Calculated properties

| Compound | Case | Theory | Remark | Shift of the onset of the O K-edge absorption (relative to the same atom without the defect) [eV] | Shift of the centroid of the O K-edge absorption (relative to the same atom without the defect) [eV] |
|---|---|---|---|---|---|
| a-In–Ga–Zn–O with cation ratio In:Ga:Zn = 2:3:1 | O atom (neighbours Ga at 1.80 Å (which has 5 O), In at 2.03 Å (6 O), In at 2.11 Å (6 O); 3.92 Å from the defect) at an O vacancy (charge 0; the missing O was bonded to 1 In, 1 Ga and 2 Zn; nearest metals Ga at 1.3 Å, Zn at 1.8 Å, Zn at 1.9 Å, In at 2.4 Å and In at 3.3 Å) | r2SCAN with half a core hole | such values missed their lab check; a learned potential made the glass | -0.42 | -0.20 |
| amorphous InGaZnO4 (cooled at 3 K/ps) | O atom (neighbours Ga at 1.74 Å (which has 3 O), Zn at 1.95 Å (4 O), Zn at 2.00 Å (4 O); 3.03 Å from the defect) at an O vacancy (charge +2; the missing O was bonded to 1 In, 1 Ga and 1 Zn; nearest metals Zn at 2.2 Å, Ga at 2.5 Å, In at 2.7 Å, Ga at 3.2 Å and In at 3.4 Å) | r2SCAN with a full core hole | such values missed their lab check; a learned potential made the glass | -1.33 | -0.16 |
| a-In–Ga–Zn–O with cation ratio In:Ga:Zn = 3:2:1 | O atom (of a hydroxyl; neighbours Ga at 1.90 Å (which has 4 O), Zn at 2.00 Å (5 O); H at 1.000 Å; 1.0 Å from the defect) at interstitial H (charge +1; as a hydroxyl; nearest metals Ga at 2.2 Å, Ga at 2.4 Å, Zn at 2.5 Å, In at 3.0 Å and In at 3.0 Å) | LAK with a full core hole on r2SCAN geometries | such values missed their lab check; a learned potential made the glass | 1.96 | 1.11 |
| a-In–Ga–Zn–O with cation ratio In:Ga:Zn = 1:4:1 | O atom (neighbours Ga at 1.88 Å (which has 4 O), Ga at 1.96 Å (5 O), Ga at 2.02 Å (5 O); 2.61 Å from the defect) at an O vacancy (charge +2; the missing O was bonded to 1 In and 2 Ga; nearest metals In at 1.8 Å, Ga at 2.2 Å, Ga at 2.5 Å, In at 3.2 Å and Ga at 3.5 Å) | r2SCAN with half a core hole | such values missed their lab check; a learned potential made the glass; includes a lasting rearrangement of the glass | 0.21 | -0.17 |